First-principles data

The band of the antisymmetric Ir-C stretch of CH bonded to two C and Ir (mixed with the skeletal bend at CH bonded to two C and Ir; one mode per cell) at the reacting site after the step O-H* + Ir(MeCp)(chd) → O-Ir(chd)* + MeCpH (chd = 1,3-cyclohexadiene) on α-cristobalite SiO2(101) with a single-silanol density of 4.9 nm⁻² (simulation cell of 1.6 nm²) was studied in rev-vdW-DF2 (remark: the product may have lower forms), where its mean length of the stretching bonds equals 2.091 Å.